* otherwise pristine AlN(10-10) surface, reaction C2H5* + H* → C2H6(g) (recombinative desorption) at two top atoms that face each other across a trough (Al-C2H5 and N-H), cell area 1.23 nm²: r²SCAN+rVV10 (remark: the saddle covers only part of the step) saddle-point distance R(C···H) of the bond formed in the reaction 1.39 Å, TS bond length of the scissile Al-C bond 2.14 Å, TS bond length of the scissile N-H bond 1.41 Å, transition-state ν_imag (lower bound) 1307 1/cm
* otherwise clean GaN(10-10) surface with a lone In atom in the nearest same-kind top site that isn't bonded to the site, reaction CH3* + H* → CH4(g) (recombinative desorption) at two bonded surface atoms (Ga-CH3 and N-H), 1.32 nm² supercell: r²SCAN+rVV10 R(C-H) in the transition-state geometry, new bond 1.37 Å, TS bond length of the Ga–C bond that is cleaved 2.21 Å, TS bond length of the N–H bond that is cleaved 1.45 Å, lower bound on the magnitude of the imaginary frequency at the transition state 1514 1/cm